Computed values

crystal & system & theory & remark & result \\
\hline
gaseous OsO2⁻ & doublet, anion of: osmium dioxide & ωB97X-D3(BJ) & - & harmonic wave number ν̃ of vibration 1 of 3 in order of increasing energy 152 cm-1; harmonic wave number ν̃ of vibration 2 of 3 in order of increasing energy 953 cm-1; harmonic wave number ν̃ of vibration 3 of 3 in order of increasing energy 1020 cm-1 \\
a-HfO2 with a surface OH coverage of 6.7 per nm² & reaction O-H* + Hf(NMe2)4 → O-Hf(NMe2)3* + HNMe2 (Hf(NMe2)4 = tetrakis(dimethylamido)hafnium) at a full inhibitor layer of benzenethiol (bound by PhSH + OH* → C6H5S* + H2O; 4.2 per nm²), lateral cell area 1.19 nm², under 10 Pa of gas & transition-state theory on optB88-vdW//r²SCAN+rVV10 & not checked against measurements; a surface atom is drawn up, over an unknown barrier; from a constrained structure, not a true saddle; one patch of a glass that a learned potential made; other bonds change too; with estimated vibrations & base-10 logarithm of the per-site net rate in s⁻¹ at 150 °C, assuming no competing reactions -30.5; base-10 logarithm of the per-site net rate in s⁻¹ at 250 °C, assuming no competing reactions -25.7; base-10 logarithm of the per-site net rate in s⁻¹ at 350 °C, assuming no competing reactions -22.4 \\
elemental silicon & carbon in an interstitial position adjacent to a substitutional boron atom, charge 0, spin 1/2, about C2v symmetry, nucleus: Si with 4 Si at 2.35 to 2.36 Å, 5.41 Å from the atom with the most spin, mean of 4 alike & DD-PBE0 on HSE06 geometries & the isotropic part lacks core polarization & ²⁹Si isotropic hyperfine coupling constant -12.1 MHz; ²⁹Si anisotropic hyperfine parameter b (with A∥ = a + 2b) -1.01 MHz \\
InGaZnO4 in a low-density amorphous state at 4.75 g/cm³ & Zn atom (neighbours O at 1.84, 1.90 and 1.95 Å; nearest metal In at 2.89 Å; 2.28 Å from the defect) at an O vacancy (charge +2; the missing O was bonded to 1 In, 1 Ga and 1 Zn; nearest metals Zn at 2.3 Å, In at 3.3 Å, Ga at 3.3 Å and In at 3.6 Å) & LAK ΔSCF on r²SCAN geometries & not checked against measurements; a learned potential made the glass; without the cell's charged background, about 0.2 eV higher per unit of positive charge & zinc 2p core-level binding energy minus its mean value in the film without defects 0.66 eV \\
Si(OEt)4 adsorbed on amorphous SiO2 with 4.1 Si-CH3 per nm² & molecular adsorption, coverage 0.69 nm⁻² & ωB97M-V//r²SCAN+rVV10 & not checked against measurements; one small patch, and a learned potential made the glass & Ead (negative values indicate attraction to the surface) -0.88 eV \\
the gas-phase abstraction Ru(EtCp)(dmpd) + H → Ru(cyclo[C(CHCH3)CHCHCHCH])(dmpd) + H2 & dmpd: 2,4-dimethylpentadienyl & PW6B95-D3(BJ)//ωB97X-D3(BJ) & the same calculation in ωB97M-V missed its lab check on activation energies & enthalpic barrier at 298 K from infinitely separated reactants along the doublet reaction path 11.9 kJ mol⁻¹ \\
hydroxylated m-ZrO2(-111) slab carrying 4.5 bridging OH per nm² & reaction MoOF4 → MoOF3* + F*, lateral cell area 1.33 nm², under 10 Pa of gas & transition-state theory on rev-vdW-DF2//r²SCAN+rVV10 & this method missed its lab check on sticking probabilities; includes a rearrangement of the surface; with estimated vibrations & log10[k(250 °C)/s⁻¹] for the adsorbed precursor state reacting 1.0 \\
perovskite BaTiO3:Zr (4 Zr_Ti per 8 f.u.) & Cc (No. 9), one stress-free SQS cell, pseudocubic setting with a ≤ b ≤ c & DFT (LDA) & the same calculation in r2SCAN+rVV10 missed its lab check; the cell is polar, so this may be a frozen ferroelectric's response & a-axis soft-mode frequency 110 cm-1; frequency of the b-polarised soft phonon 105 cm-1; ω_soft (E ∥ c) 105 cm-1; a-axis soft-mode contribution normalized to the a-axis ionic dielectric constant 0.46; fraction of the b-axis ionic permittivity due to the soft mode 0.26; soft-mode dielectric strength normalised to the sum over all polar phonons (E ∥ c) 0.26 \\
SbO2 + Br⁻ channel of DEA to gaseous SbO2Br & - & r²SCAN-D4//ωB97X-D3(BJ) & not checked against measurements & 0 K thermochemical limit for the reaction -1.23 eV \\
PF3 adsorbed on the Ir(111) surface precovered with 5.0 × 10^14 P atoms/cm² & simulation cell of 1.61 nm² in the surface plane & RPBE//rev-vdW-DF2 & the same calculation in rev-vdW-DF2 missed its lab check on clean surfaces; the surface itself rearranges; the layer rearranges into a higher form than its reference, and a lower one may exist; the clean surface's cell may differ in width & ΔΔE_ads vs. clean surface (positive = weaker binding) 0.74 eV \\
a 5-atom Re cluster on bare α-Al2O3(0001) & unreacted with the surface & rev-vdW-DF2 & the same calculation in r2SCAN+rVV10 missed its lab check; the flat form isn't level & energy of the heaped or upright form less the flat-lying form -0.63 eV \\
m-ZrO2(-111), clean surface & reaction Zr(tfac)2* + Htfac(g) → Zr(tfac)3* + H* (on O) (tfac = trifluoroacetylacetonate) at a top Zr atom (originally bonded to 6 O), lateral cell area of 1.33 nm² & r²SCAN+rVV10 & not checked against measurements; a state may be metastable; crowded by its periodic images; the last uptake includes an O atom's return to its site & ligand uptake energy (negative = exothermic) -0.35 eV \\
amorphous In-Zn mixed oxide with a molar In-to-Zn ratio of 1:3 & O atom (bonded to 4 Zn at 1.91 to 2.18 Å), pristine, quenched model 3 & DFT (r2SCAN) & such values missed their lab check; a learned potential made the glass & ¹⁷O QCC (C_Q) 2.71 MHz; electric-field-gradient (EFG) asymmetry η 0.57 \\
clean Cu(111) surface & Cl atom (bonded to 3 Cu of the surface; one of 2 alike) of reacted CCl4 (split into CCl2 (on Cu) and 2 × Cl (on Cu)), 1.14 nm⁻² coverage & RPBE ΔSCF on r²SCAN+rVV10 geometries & its lab check passed, but had no case like this; other products may be lower & chlorine 2p3/2 electron binding energy below the Fermi level after calibration against a single experimental peak 198.37 eV \\
wurtzite Al0.75Sc0.25N with Zn on 2.08% of the cation sites and Hf on 2.08% of the cation sites & stress-free, one quasi-random Al34Sc12HfZnN48 cell & DFT (r2SCAN) & the same calculation in r2SCAN+rVV10 missed its lab check & k_t² 14.7 % \\
gallium mononitride & hydrogen in an interstitial position adjacent to an aluminum-on-gallium substitution, defect charge of +1 & DFT (r2SCAN) & - & Bader charge on a single N atom at 1.0 Å from the defect centre -1.59 e; ⟨q_Bader⟩ over 2 N atoms at 2.3 Å from the defect centre -1.81 e; ⟨q_Bader⟩ over 2 Ga atoms at 2.6 Å from the defect centre 1.62 e; Bader charge on a single N atom at 2.7 Å from the defect centre -1.81 e; Bader charge on a single N atom at 2.8 Å from the defect centre -1.60 e; Bader charge on a single Ga atom at 2.8 Å from the defect centre 1.55 e \\
clean Ru(0001) surface & reaction Ru(PhEt)(Et-chd) → Ru(PhEt)* + Et-chd* (Ru(PhEt)(Et-chd) = (1-ethyl-1,4-cyclohexadiene)(ethylbenzene)ruthenium) at a full inhibitor layer of acetic acid (bound by AcOH → C2H3O2* + ½ H2; 7.6 per nm²), lateral cell area 1.57 nm², under 10 Pa of gas & transition-state theory on optB88-vdW//r²SCAN+rVV10 & not checked against measurements; a structure isn't fully relaxed; a surface atom is drawn up, over an unknown barrier; from a constrained structure, not a true saddle; its electronic state is in doubt; with estimated vibrations & log10[k(250 °C)/s⁻¹] for the adsorbed precursor state reacting -42.7 \\
N(CH3)2 transfer from adsorbed MoO(N(CH3)2) to the Mo(110) surface (leaving adsorbed MoO) & - & r²SCAN+rVV10//rev-vdW-DF2 & the same calculation in rev-vdW-DF2 missed its lab check; no saddle, as the path falls straight to the products & energy of the highest point on the proposed path relative to the adsorbed reactant 0.51 eV \\
am-Ga2O3 & O atom (bonded to 3 Ga at 1.81 to 2.05 Å), pristine, quenched model 1 & LAK on r²SCAN geometries & such values missed their lab check; a learned potential made the glass & ¹⁷O QCC (C_Q) 5.07 MHz \\
single gas-phase pair of neutral Ga and As atoms & energies in the center-of-mass system, collision at zero impact parameter, lowest state found & scalar-relativistic r²SCAN & not checked against measurements & r_min(E = 1 eV) 1.773 angstrom; r_min(E = 3 eV) 1.668 angstrom; r_min(E = 10 eV) 1.480 angstrom; r_min(E = 30 eV) 1.259 angstrom; r_min(E = 100 eV) 1.005 angstrom; r_min(E = 300 eV) 0.799 angstrom \\
Mo(NH3)F4* dissociation to MoF4* + NH3* on β-Mo2N(001) (Mo/N termination) & - & harmonic transition-state theory on r²SCAN+rVV10//rev-vdW-DF2 & the same calculation in rev-vdW-DF2 missed its lab check on barriers; may include the slab's own magnetism; the barrier may be too low, as DFT didn't follow the whole path & lg(k_fwd/s⁻¹) at 200 °C 0.8; lg(k_fwd/s⁻¹) at 300 °C 2.8; lg(k_fwd/s⁻¹) at 400 °C 4.3 \\
Si2N2O on a Si(001) substrate & Si dangling bond (backed by three Si, a centre of the Pb family) near the interface, depth in Si = 0.9 Å, relative to interface 1 & TASK & one site in one model; shallow levels aren't counted & equilibrium charge state at EF = E_VBM of Si 0.00 e; thermodynamically stable charge state for EF at the Si CBM -1 e \\
bare Ru(0001) vs. methylated a-SiO2 as a SiOCH model (2.8 nm⁻² Si-CH3, 1.4 nm⁻² OH) & initial uptake of (2,4-dimethylpentadienyl)(ethylcyclopentadienyl)ruthenium after the inhibitor butanal (100 Pa; a full layer wherever it stays), at 10 Pa precursor & transition-state theory on optB88-vdW//r²SCAN+rVV10 (no better than guessing on published processes) & r2SCAN+rVV10 missed its lab check on sticking probabilities; first steps on ideal surfaces, not a film's selectivity; one patch of a glass that a learned potential made; the slab may have a lower form; this approach missed its lab check on selectivity; uptake on Ru(0001) may be too high; uptake on SiOCH may be too low & log10[uptake rate on Ru(0001) / uptake rate on SiOCH] at 250 °C -1.5; log10[uptake rate on Ru(0001) / uptake rate on SiOCH] at 350 °C -1.6 \\
gas-phase reaction SiEt4 + NH3 → SiEt3(NH2) + C2H6 & - & transition-state theory on CCSD(T)//PBE0-D3(BJ) & not checked against measurements; the barrier from the reactants' complex may be much higher & log10 of the pseudo-first-order rate constant in s⁻¹ at 100 Pa of co-reactant and 200 °C -22.7; log10 of the pseudo-first-order rate constant in s⁻¹ at 100 Pa of co-reactant and 300 °C -18.2; log10 of the pseudo-first-order rate constant in s⁻¹ at 100 Pa of co-reactant and 400 °C -15.0 \\